DFT results

[r2SCAN+rVV10] Ag2SrGeSe4 (#31): average partial charge on silver by Bader partitioning = 0.30 e, average partial charge on strontium by Bader partitioning = 1.57 e, average partial charge on germanium by Bader partitioning = 1.07 e, average partial charge on selenium by Bader partitioning = -0.81 e
[DFT (r2SCAN)] scandium ruthenium silicide (Sc3RuSi3) (#62): average imaginary part of the interband relative permittivity (800–2500 nm) = 33
[r2SCAN+U] Al2MnAsO8 (#65): magnetization M = 0.20 μB per atom
[DFT (r2SCAN)] Ti-V-Rh compound Ti2VRh5 (#55): interband imaginary permittivity ε″ at 3 eV = 32, interband imaginary permittivity ε″ at 5 eV = 9.8